Within WC, a Sn-on-As substitution (SnAs) (site 3 of 3) in In6PAs5 [#3] (1 in 10) (remark: doubtful: it includes the strain energy of another functional's geometry) is found to have a substitution energy of 1.25 eV.

Within LDA, a neutral S interstitial in Mo2SBr2 [Cmcm] (30-atom cell, from the pure elements) (remark: doubtful: it includes the strain energy of another functional's geometry) is found to have a formation enthalpy of 0.70 eV.

Within PET-OMAD-S (machine-learned potential), a neutral Si vacancy defect (VSi) (site 5 of 5) in CSi5 [#156] (24-atom cell, Si-rich) is found to have a formation enthalpy of 2.26 eV.

Ni4P2SbAsS4 [#1] was studied in GGA-PBE, where its heat of formation equals -0.31 eV/atom.

A free-standing 2D crystal of CuSn3O4 [#25] (1 layer) was studied in PBE+D3+U (remark: doubtful), where its work function Φ equals 4.86 eV.

Pt substituting for Co in fluorite-type CoSi2 [Fm-3m] (1 in 8) was studied in LDA, where its mean density of states in a window of roughly ±0.4 eV centred on EF equals 0.308 states/eV per atom.

Within GGA-PBEsol, a Cl-on-Te substitution (ClTe) in PtSTe [#156] (1 in 9) is found to have a cell parameter a of 3.806 Å, a lattice constant c of 4.822 Å, a doped-site bond distance d_avg, averaged over the 3 nearest neighbours of 2.518 Å and a change in average atomic volume of -0.075 %.

Within r²SCAN, a neutral Mg-on-Si antisite in chalcopyrite MgSiAs2 [I-42d] (32-atom cell, from the pure elements) is found to have a formation enthalpy of 1.26 eV.

Within PBE+D3(BJ), a neutral Ca vacancy defect (VCa) in CaGa2 [#194] (24-atom cell) is found to have a mean density of states in a window of roughly ±0.4 eV centred on EF of 0.247 states/eV per atom.

The (010) surface of Ru2PAs [Pmc21] (19.4 Å film) was studied in GGA-PBE, where its work function Φ equals 4.17 eV.

The (110) surface of MoGeSi [I4mm] (6.9 Å film) was studied in PBE+D2, where its mean density of states in a window of roughly ±0.2 eV centred on EF equals 0.708 states/eV per atom.

The (111) facet of antifluorite Mg2Sn [#225] (15.6 Å film) was studied in r²SCAN, where its electron affinity (EA) equals 2.88 eV.

Within SevenNet-0 (machine-learned potential), the (110) facet of Mn2CoAu [#123] (6.3 Å film) (remark: not the ground state) is found to have a surface energy per unit area of 1.11 J/m².

Within GGA-PBEsol, a neutral Te vacancy defect (VTe) (4-fold site) in a sheet of LaTe3 (32-atom cell) is found to have a z_max − z_min of the atomic positions of 7.738 Å, a mean outward relaxation of the nearest neighbours around the defect of 0.261 Å and a max. displacement of host atoms of 0.365 Å.

The (111) facet of L12-ordered Fe3Pd (4.2 Å film) was studied in GGA-PBEsol, where its work function Φ equals 4.82 eV.

Within rev-vdW-DF2, 1T-TaSe2 is found to have a mean density of states in a window of roughly ±0.2 eV centred on EF of 0.487 states/eV per atom and an average band velocity magnitude at EF of 5.698 10⁵ m/s.

The (100) facet of YNbO4 [#4] (5.1 Å film) was studied in MACE-MPA-0 (machine-learned potential) (remark: doubtful), where its surface energy per unit area equals 0.81 J/m².

Within RPBE, the (100) facet of Pb2SnSe3 [#71] (4.3 Å film) is found to have an electron affinity (EA) of 3.00 eV.

The (110) facet of Li2LuIn [#225] (4.8 Å film) was studied in SevenNet-l3i5 (machine-learned potential), where its surface energy per unit area equals 0.51 J/m².

C11b NbSi2 [I4/mmm] was studied in GGA-PBEsol, where its mean density of states in a window of roughly ±0.4 eV centred on EF equals 0.341 states/eV per atom.

Ga6As3PSb2 [P1] was studied in PBEsol+D3, where its volume equals 24.1 A^3/atom.

Within r²SCAN, the (11-20) surface of InGaAsSb [P3m1] (4.3 Å film) is found to have a theoretical band gap of 1.64 eV.

A neutral Cu vacancy in CuO [P42/mmc] (32-atom cell) was studied in GGA-PBE, where its mean outward relaxation of the nearest neighbours around the defect equals 0.206 Å and its max. displacement of host atoms equals 0.212 Å.

Within GGA-PBE, the (110) facet of MnFe [#123] (6.9 Å film) (remark: doubtful) is found to have a work function Φ of 3.93 eV.

A (001)-cut slab of CsCl (about 14 Å thick, with Tl for the outermost Cs) was studied in GGA-PBEsol, where its electron affinity (EA) equals 2.78 eV.

Within r2SCAN+rVV10, PtSeTe [#156] is found to have a mean density of states in a window of roughly ±0.4 eV centred on EF of 0.285 states/eV per atom.

Ti9Se2 [#55] was studied in GGA-PBEsol, where its mean density of states in a window of roughly ±0.4 eV centred on EF equals 1.143 states/eV per atom.

WMo [#65] was studied in r²SCAN, where its volume equals 15.8 A^3/atom.

A free-standing 2D crystal of PbGe3Se4 was studied in r²SCAN, where its average electron effective mass equals 0.54 m0.

Within r²SCAN, the (001) facet of insoluble anhydrite (CaSO4) (7.0 Å film) is found to have an electron affinity (EA) of 1.21 eV.

The (010) facet of ScZrGa2Ge2 [#38] (5.8 Å film) was studied in r2SCAN+SOC, where its work function Φ equals 3.83 eV.

The (001) surface of α-cristobalite SiO2 [P41212] (8.6 Å film) was studied in LDA, where its average nearest-neighbor distance equals 1.592 Å, its geometric slab thickness excluding atomic radii equals 7.378 Å and its shortest interatomic distance equals 1.522 Å.